{"formula": "LiNbO3-type ZnTiO3", "sg": "R3c", "xc": "r²SCAN", "bulk modulus [GPa]": 195}
{"formula": "Ag4 Ga2 Zn1", "sg": "No. 71", "xc": "r²SCAN", "resistivity times mean free path along worst axis [×10⁻¹⁶ Ω m²]": 12.3}
{"formula": "YCu2Sn2", "sg": "C2/m", "xc": "r²SCAN", "plasma frequency [eV]": 4.95, "rms Fermi velocity [×10⁵ m/s]": 9.22, "resistivity times mean free path [×10⁻¹⁶ Ω m²]": 18.9, "lowest plasma frequency [eV]": 4.01, "highest plasma frequency [eV]": 5.73, "resistivity times mean free path along best axis [×10⁻¹⁶ Ω m²]": 14.9}
{"formula": "Ca2 Cu2 Ga1", "sg": "No. 71", "xc": "r²SCAN", "unscreened plasma energy of free electrons [eV]": 4.46, "least unscreened plasma energy over polarisations [eV]": 2.70, "lowest plasmon [eV]": 3.23, "width of clear window above plasmon [eV]": 0.00, "plasmonic quality −ε1/ε2 at 633 nm": 1.0, "sunlight absorbed by an opaque piece [%]": 32}
{"formula": "LaGaOS2", "sg": "Pca21", "xc": "r²SCAN", "mean electron effective mass [m_e]": 1.90}
{"formula": "RbLiHfO3", "sg": "Cmcm", "xc": "r²SCAN", "electron density of states mass [m_e]": 2.5, "effective density of conduction states at 300 K [per cm³]": 9.8e+19, "distance to the next conduction band [eV]": 1.20, "hole mass [m_e]": 4.4, "hole density of states mass [m_e]": 18, "effective density of valence states at 300 K [per cm³]": 2e+21}
{"formula": "Ca1 La2 Te4", "sg": "No. 10", "xc": "r2SCAN+rVV10", "calculated least direct gap with spin-orbit coupling [eV]": 0.88}
{"formula": "Te3 Y1 Zr1", "sg": "No. 11", "xc": "r2SCAN+rVV10", "states at Fermi level with spin-orbit coupling [per eV per atom]": 0.13}